DFT results

1. bixbyite In2O3: HSE06 total magnetic moment per atom 0.0 μB per atom
2. PrIrSb (praseodymium iridium antimonide) in #62: r²SCAN (remark: 4f moments left out) total magnetic moment per atom 0.0 μB per atom
3. ScAl31C16Se8S8 in P1: r2SCANh total magnetic moment per atom 0.0 μB per atom
4. Bi7SnRu16O48 in Cm: r²SCAN (remark: the magnetic order is undecided) total magnetic moment per atom 0.1 μB per atom
5. Ba7Sr(O2)8 in #121: PBE0 total magnetic moment per atom 0.0 μB per atom
6. SrCa7Ce8Re8H48 in #216: r²SCAN (remark: the magnetic order is undecided) total magnetic moment per atom 0.1 μB per atom
7. TmZn2 in Imma: r²SCAN (remark: 4f moments left out) total magnetic moment per atom 0.0 μB per atom
8. La2Ni3Ga5 intermetallic in #72: r²SCAN (remark: the magnetic order is undecided) total magnetic moment per atom 0.0 μB per atom
9. Ag2Au2Zn in C2/c: r²SCAN total magnetic moment per atom 0.0 μB per atom
10. Hg3Te2Se in #9: r2SCAN+rVV10 total magnetic moment per atom 0.0 μB per atom
11. Ba7HoCu16O16 (barium holmium copper oxide) in #121: r2SCANh (remark: 4f moments left out) total magnetic moment per atom 0.0 μB per atom
12. Sr8Ca18HgO27 in R-3m: r²SCAN total magnetic moment per atom 0.0 μB per atom
13. MgZnSnO4 (magnesium zinc tin oxide) in #91: r²SCAN total magnetic moment per atom 0.0 μB per atom
14. Ca3SiO in #62: HSE06 total magnetic moment per atom 0.0 μB per atom
15. In3Te4 (indium telluride) in #164: rev-vdW-DF2 total magnetic moment per atom 0.0 μB per atom
16. Sc2Ti3Si4 (scandium titanium silicide) in #62: r²SCAN (remark: the magnetic order is undecided) total magnetic moment per atom 0.1 μB per atom
17. SrCa3O4 (strontium calcium oxide) in #166: r²SCAN total magnetic moment per atom 0.0 μB per atom
18. LuPdIn in P-62m: r²SCAN total magnetic moment per atom 0.0 μB per atom
19. MgNi5As2 (magnesium nickel arsenide) in #11: r²SCAN total magnetic moment per atom 0.0 μB per atom
20. Mg2MnWO6 (magnesium manganese tungsten oxide) in #2: r²SCAN total magnetic moment per atom 0.0 μB per atom
21. BiGa2Te3 (bismuth gallium telluride) in #71: r2SCAN+rVV10 total magnetic moment per atom 0.0 μB per atom
22. Cu2InGaO4 (copper indium gallium oxide) in #164: HSE06 total magnetic moment per atom 0.0 μB per atom
23. Sc2CS in #166: HSE06 total magnetic moment per atom 0.0 μB per atom
24. Cd32SnTe31 (cadmium tin telluride) in #215: r2SCAN+rVV10 total magnetic moment per atom 0.0 μB per atom